* splitting of surface-bound SiIN(C(CH3)(NCH3))(CH3) into surface-bound SiN(C(CH3)(NCH3))(CH3) and one I adatom on the NiSi2(111) slab terminated by silicon: rev-vdW-DF2 Si-I separation at the saddle point for the dissociating bond 2.88 angstrom, TS imaginary mode frequency with a frozen slab (absolute value) 44 cm^-1, Bader charge on the adsorbate in the transition state (net) -0.43 e, ZPE correction to E_a,fwd -0.01 eV
* the reaction SiI4* → SiI3* + I* on Si-terminated CoSi2(111): rev-vdW-DF2 Si-I separation at the saddle point for the dissociating bond 2.80 angstrom, TS imaginary mode frequency with a frozen slab (absolute value) 31 cm^-1, Bader charge on the adsorbate in the transition state (net) -0.23 e, ZPE correction to E_a,fwd -0.02 eV
* splitting of chemisorbed SiBr2I into adsorbed SiBr2 and an iodine adatom on Si-terminated Mo3Si(110): rev-vdW-DF2 Si-I separation at the saddle point for the dissociating bond 3.26 angstrom, TS imaginary mode frequency with a frozen slab (absolute value) 62 cm^-1, Bader charge on the adsorbate in the transition state (net) -0.49 e, ZPE correction to E_a,fwd -0.01 eV
* bond-breaking step that turns adsorbed SiF2I2 into adsorbed SiF2I plus iodine adatom on Ni/Si-terminated NiSi(111): rev-vdW-DF2 Si-I separation at the saddle point for the dissociating bond 2.61 angstrom, TS imaginary mode frequency with a frozen slab (absolute value) 49 cm^-1, Bader charge on the adsorbate in the transition state (net) -0.16 e, ZPE correction to E_a,fwd -0.03 eV
* elementary step SiI3* + * → SiI2* + I* on Mo(110): rev-vdW-DF2 (remark: a reactant or product has no intact minimum; further bonds break past the saddle) Si-I separation at the saddle point for the dissociating bond 3.01 angstrom, TS imaginary mode frequency with a frozen slab (absolute value) 12 cm^-1, Bader charge on the adsorbate in the transition state (net) -0.73 e, ZPE correction to E_a,fwd 0.00 eV
* the reaction SiI3CH3* → SiI2CH3* + I* on Si-terminated PtSi(011) (axes b < a < c): rev-vdW-DF2 Si-I separation at the saddle point for the dissociating bond 2.67 angstrom, TS imaginary mode frequency with a frozen slab (absolute value) 52 cm^-1, Bader charge on the adsorbate in the transition state (net) -0.11 e, ZPE correction to E_a,fwd -0.04 eV
* the reaction SiBrI* → SiBr* + I* on Si-terminated tetragonal MoSi2(112): rev-vdW-DF2 Si-I separation at the saddle point for the dissociating bond 2.63 angstrom, TS imaginary mode frequency with a frozen slab (absolute value) 15 cm^-1, Bader charge on the adsorbate in the transition state (net) -0.28 e, ZPE correction to E_a,fwd -0.01 eV
* bond-breaking step that turns adsorbed SiHI into adsorbed SiH plus iodine adatom on Co/Si-terminated CoSi(100): rev-vdW-DF2 Si-I separation at the saddle point for the dissociating bond 3.62 angstrom, TS imaginary mode frequency with a frozen slab (absolute value) 26 cm^-1, Bader charge on the adsorbate in the transition state (net) -0.02 e, ZPE correction to E_a,fwd 0.04 eV
* SiFI_ad → SiF_ad + I_ad on δ-Ni2Si (100) (Ni-terminated, axes b < a < c): rev-vdW-DF2 (remark: the saddle is mainly another motion than the bond's breaking) Si-I separation at the saddle point for the dissociating bond 3.80 angstrom, TS imaginary mode frequency with a frozen slab (absolute value) 38 cm^-1, Bader charge on the adsorbate in the transition state (net) 0.17 e, ZPE correction to E_a,fwd 0.00 eV
* decomposition of adsorbed SiI3OC(CH3)(CHC(CH3)(O)) to adsorbed SiI2OC(CH3)(CHC(CH3)(O)) and an adsorbed iodine atom on the silicon-terminated (011) surface of RhSi in the MnP structure (indexed with b < a < c): rev-vdW-DF2 Si-I separation at the saddle point for the dissociating bond 3.41 angstrom, TS imaginary mode frequency with a frozen slab (absolute value) 26 cm^-1, Bader charge on the adsorbate in the transition state (net) -1.85 e, ZPE correction to E_a,fwd -0.03 eV
* the reaction SiFI* → SiF* + I* on Si-terminated IrSi(011) (axes b < a < c): rev-vdW-DF2 (remark: the saddle has no imaginary mode on a rigid slab) Si-I separation at the saddle point for the dissociating bond 2.85 angstrom, Bader charge on the adsorbate in the transition state (net) 0.35 e, ZPE correction to E_a,fwd -0.02 eV
* the reaction SiBrI* → SiBr* + I* on Si-terminated HfSi(210) (axes b < c < a): rev-vdW-DF2 Si-I separation at the saddle point for the dissociating bond 3.35 angstrom, TS imaginary mode frequency with a frozen slab (absolute value) 98 cm^-1, Bader charge on the adsorbate in the transition state (net) -0.83 e, ZPE correction to E_a,fwd -0.01 eV
* splitting of chemisorbed SiBrI into adsorbed SiBr and an iodine adatom on Si-terminated TaSi2(10-12): rev-vdW-DF2 Si-I separation at the saddle point for the dissociating bond 2.94 angstrom, TS imaginary mode frequency with a frozen slab (absolute value) 61 cm^-1, Bader charge on the adsorbate in the transition state (net) -0.41 e, ZPE correction to E_a,fwd -0.01 eV
* splitting of chemisorbed SiCl3I into adsorbed SiCl3 and an iodine adatom on Si-terminated NbSi2(10-12): rev-vdW-DF2 Si-I separation at the saddle point for the dissociating bond 2.74 angstrom, TS imaginary mode frequency with a frozen slab (absolute value) 66 cm^-1, Bader charge on the adsorbate in the transition state (net) -0.30 e, ZPE correction to E_a,fwd -0.02 eV
* SiClI3* dissociation to SiClI2* + I* over Si-terminated TiSi(210) (lattice constants b < c < a): rev-vdW-DF2 (remark: it probably has a faster way to split) Si-I separation at the saddle point for the dissociating bond 2.99 angstrom, TS imaginary mode frequency with a frozen slab (absolute value) 33 cm^-1, Bader charge on the adsorbate in the transition state (net) -0.96 e, ZPE correction to E_a,fwd 0.00 eV
* SiI2OH(ads) → SiIOH(ads) + I(ads) on Si-terminated tetragonal WSi2(112): rev-vdW-DF2 (remark: the saddle has no imaginary mode on a rigid slab) Si-I separation at the saddle point for the dissociating bond 3.15 angstrom, Bader charge on the adsorbate in the transition state (net) -0.36 e, ZPE correction to E_a,fwd 0.00 eV